* a-InGaO (In:Ga = 2:1), O atom (bonded to 3 In; to 4 In without the defect; 3.14 Å from the defect) at an O vacancy (charge 0; the missing O was bonded to 2 In and 1 Ga; nearest metals In at 1.7 Å, In at 1.9 Å, Ga at 2.0 Å, In at 3.6 Å and In at 3.8 Å): LAK on r2SCAN geometries (remark: such values missed their lab check; a learned potential made the glass) C_Q(¹⁷O) -1.57 MHz
* a-In–Ga–Zn–O with cation ratio In:Ga:Zn = 2:3:1, O atom (bonded to 2 In, 1 Ga and 1 Zn; 3.64 Å from the defect) at interstitial H (charge -1; as a hydroxyl; nearest metals Zn at 2.4 Å, In at 2.5 Å, In at 2.5 Å, Ga at 2.7 Å and Ga at 2.7 Å): HSE06 on r2SCAN geometries (remark: such values missed their lab check; a learned potential made the glass; metals trap two of the electrons, and in HSE06 such forms are almost never as stable as charge +1) C_Q(¹⁷O) -2.66 MHz
* a-GaZnO (Ga:Zn = 1:2), O atom (bonded to 2 Ga and 1 Zn; 3.25 Å from the defect) at an O vacancy holding one H (charge +1; as H on metal; the missing O was bonded to 1 Ga and 3 Zn; nearest metals Ga at 1.8 Å, Zn at 2.3 Å, Zn at 2.4 Å, Zn at 2.5 Å and Zn at 3.6 Å): HSE06 on r2SCAN geometries (remark: such values missed their lab check; a learned potential made the glass; the sign means little, as η is near 1) C_Q(¹⁷O) 4.47 MHz
* a-InGaO (In:Ga = 3:1), O atom (bonded to 4 In at 2.14 to 2.24 Å), defect-free, melt-quenched sample 7: HSE06 on r2SCAN geometries (remark: such values missed their lab check; a learned potential made the glass; the sign means little, as η is near 1) C_Q(¹⁷O) -2.02 MHz
* a-In–Ga–Zn–O with cation ratio In:Ga:Zn = 1:3:2, O atom (bonded to 2 In and 1 Zn; 3.16 Å from the defect) at interstitial H (charge -1; as H on metal; nearest metals Ga at 1.8 Å, In at 2.1 Å, Ga at 2.5 Å, Zn at 2.6 Å and Ga at 2.6 Å): HSE06 on r2SCAN geometries (remark: such values missed their lab check; a learned potential made the glass; usually not the lowest form at this charge) C_Q(¹⁷O) 5.87 MHz
* a-InZnO (In:Zn = 2:1), O atom (bonded to 3 In and 1 Zn; 2.61 Å from the defect) at an O vacancy (charge +2; the missing O was bonded to 4 In; nearest metals In at 2.4 Å, In at 2.4 Å, In at 2.7 Å, In at 2.9 Å and Zn at 3.6 Å): r2SCAN (remark: such values missed their lab check; a learned potential made the glass) C_Q(¹⁷O) 4.41 MHz, quadrupolar asymmetry parameter η_Q 0.52
* a-In–Ga–Zn–O with cation ratio In:Ga:Zn = 1:4:1, O atom (bonded to 2 In and 2 Ga at 1.92 to 2.28 Å), defect-free, melt-quenched sample 8: HSE06 on r2SCAN geometries (remark: such values missed their lab check; a learned potential made the glass) C_Q(¹⁷O) -1.64 MHz
* a-InGaZnO4 (cooling rate 3 K/ps), O atom (bonded to 2 In and 2 Zn; 2.75 Å from the defect) at an O vacancy with one H 2.2 Å away (charge -1; as H on metal; the missing O was bonded to 1 In, 1 Ga and 2 Zn; the metals nearest to the vacant site are Ga at 1.7 Å, Zn at 1.8 Å, Zn at 2.3 Å, In at 2.4 Å and Zn at 2.9 Å): r2SCAN (remark: such values missed their lab check; a learned potential made the glass; metals trap two of the electrons, and in HSE06 such forms are almost never as stable as charge +1; the sign means little, as η is near 1) C_Q(¹⁷O) -1.82 MHz, quadrupolar asymmetry parameter η_Q 0.93
* a-GaZnO (Ga:Zn = 2:1), O atom (bonded to 1 Ga and 2 Zn at 1.83 to 1.96 Å), defect-free, melt-quenched sample 7: r2SCAN (remark: such values missed their lab check; a learned potential made the glass) C_Q(¹⁷O) 5.30 MHz, quadrupolar asymmetry parameter η_Q 0.31
* a-InGaO (In:Ga = 1:2), O atom (bonded to 2 In and 1 Ga; 3.76 Å from the defect) at an O vacancy (charge 0; the missing O was bonded to 2 In and 2 Ga; nearest metals Ga at 1.5 Å, In at 1.8 Å, In at 2.2 Å, Ga at 2.5 Å and Ga at 3.7 Å): r2SCAN (remark: such values missed their lab check; a learned potential made the glass) C_Q(¹⁷O) 5.95 MHz, quadrupolar asymmetry parameter η_Q 0.26
* a-GaZnO (Ga:Zn = 5:1), O atom (bonded to 3 Ga; 3.01 Å from the defect) at interstitial H (charge -1; as a hydroxyl; nearest metals Ga at 2.4 Å, Ga at 2.6 Å, Zn at 2.7 Å, Ga at 3.0 Å and Ga at 3.2 Å): LAK on r2SCAN geometries (remark: such values missed their lab check; a learned potential made the glass; metals trap two of the electrons; includes a lasting rearrangement of the glass) C_Q(¹⁷O) 4.78 MHz
* a-In–Ga–Zn–O with cation ratio In:Ga:Zn = 5:1:3, O atom (bonded to 4 In; 2.43 Å from the defect) at an O vacancy holding one H (charge -1; as H on metal; the missing O was bonded to 4 In; nearest metals In at 1.8 Å, In at 1.9 Å, In at 2.1 Å, In at 2.8 Å and Ga at 3.7 Å): HSE06 on r2SCAN geometries (remark: such values missed their lab check; a learned potential made the glass; it may ionize in a larger cell; metals trap two of the electrons, and in HSE06 such forms are almost never as stable as charge +1) C_Q(¹⁷O) 2.75 MHz